P on the N site (P_N) in WC-type NNb (P6̄m2, #187) (-0.5% biaxial strain in the (0001) plane, 1/27 doping) was studied in PW91, where its electronic DOS in a window of about ±0.4 eV centered on the Fermi energy equals 0.132 states/eV per atom.

A 2D slab of trigonal SSeSi (P3m1, #156) (1 ML) was studied in PBE+D3(BJ) (remark: doubtful), where its E_vac − E_CBM equals 4.9 eV.

Within PET-MAD-S 1.6 (machine-learned potential), trigonal AlGa₂P₂Sb (P3m1, #156) is found to have a volume per atom of 23 Å^3/atom.

Within PBEsol, cubic In₃N₄Sc (P4̄3m, #215) (remark: doubtful: it includes the strain energy of another functional's geometry) is found to have an excess enthalpy over a mechanical mixture of F4̄3m ScN and F4̄3m InN of 9.169 meV per atom.

Within AM05, N on the O site (N_O) (site 3 of 5) in orthorhombic Ba₂O₉SrTi₃ (Amm2, #38) (N doping level: 11.1%) is found to have a net spin magnetisation per cell of 1 Bohr magnetons and a highest spin magnetic moment among all atomic sites of 0.558 Bohr magnetons.

The (100) surface plane of tetragonal Al₂NiPt (I4/mmm, #139) (4.1 Å thin film) was studied in PBEsol, where its surface energy per unit area equals 1.7 J m⁻².

monoclinic HfS₈Sn₂Zr (Pm, #6) was studied in r2SCAN+D3(BJ), where its formation enthalpy equals -1.2 eV atom⁻¹.

Within PBEsol, orthorhombic As₄GaIn₃ (Amm2, #38) is found to have an elastic Debye temperature θD of 252.5 K.

The (010) surface of brookite TiO2 (Pbca) (13.9 Å film) was studied in HSE06, where its E_vac − E_CBM equals 5.0 eV. In experiments on TiO2 (phase not stated), the electron affinity is 4.1 eV.

Within PBE, Zr2TiSnO8 (I-4m2) is found to have a formation enthalpy of -2.7 eV atom⁻¹.

Within LAK, rhombohedral Co₃RuSi₄ (R3, #146) is found to have a highest spin magnetic moment among all atomic sites of 1.028 Bohr magnetons.

Within MACE-MPA-0 (machine-learned potential), monoclinic As₃GaIn₄Sb₂ (Cm, #8) is found to have a Voigt–Reuss–Hill shear modulus of 19.72 GPa, a polycrystalline Young's modulus (Hill) of 51.79 GPa, a highest Γ-point phonon frequency of the simulation cell of 211.3 1/cm and an excess enthalpy over a mechanical mixture of Cm In₅As₃Sb₂ and Cm Ga₅As₃Sb₂ of 9.738 meV per atom.

Within PBE+D3(BJ), a 2D slab of monoclinic AsP (C2, #5) (1 ML) is found to have an ionization potential (IP) of 4.5 eV.

GaAl2P2As (Imm2) was studied in PET-MAD-S 1.6 (machine-learned potential), where its volume per atom equals 21 Å^3/atom.

Within PBE0, ZB AsIn is found to have a calculated largest eigenvalue gap in the neighborhood of the Fermi level of 0.800 eV and a calculated E_gap (HOMO-LUMO) of 0.800 eV. Measurements on it find a band gap of 0.36 eV (zincblende, 298 K).

Si2GeO6 (C2) was studied in PBE, where its density equals 3.038 g/cm³, its average nearest-neighbor distance ⟨dNN⟩ equals 1.645 Å, its a-axis length equals 8.807 Å, its lattice parameter b equals 5.005 Å, its cell parameter along the c axis equals 5.575 Å and its conventional-cell β equals 90.68 degrees.

Within LDA, neutral Te on the Sb site (Te_Sb) (next to 3 Se and 3 Te) in a sheet of Sb₂Se₂Te (35-atom supercell, referenced to the pure elements) is found to have a formation enthalpy of 1.2 eV.

Within r2SCAN+rVV10, neutral S on the Se site (S_Se) (site 4 of 5) in trigonal SSe₅Sn₂Ti (P3m1, #156) (36-atom supercell, referenced to the pure elements) (remark: doubtful: it includes the strain energy of another functional's geometry) is found to have a formation enthalpy of -0.3 eV.

Within PBEsol, Ga on the Ge site (Ga_Ge) in rhombohedral Ag₂GeLi₄Zn (R3m, #160) (site fraction 1/4) (remark: doubtful) is found to have a ΔE_sub of 0.1 eV.

Within PBEsol, a 2D slab of PbSe₂Sn (remark: doubtful) is found to have an ionization potential (IP) of 4.0 eV.

Within r²SCAN, the neutral As vacancy (V_As) (site 1 of 2) in rhombohedral As₂In₄NP (R3m, #160) (32-atom supercell, referenced to the pure elements) is found to have a formation enthalpy of 2.0 eV.

tetragonal BiO₈V₂Y (I4̄m2, #119) was studied in PBEsol, where its static εr equals 20.

Mg substituting for Ti in TiWC (P3m1) (1 in 9) was studied in r²SCAN, where its a-axis length equals 2.999 Å, its cell parameter along the c axis equals 4.846 Å, its average distance from the dopant site to its 3 nearest neighbors equals 2.221 Å and its relative change in mean atomic volume equals 0.415 %.

Within LDA, trigonal PbSSeTa (P31m, #157) is found to have a formation enthalpy of -0.9 eV atom⁻¹.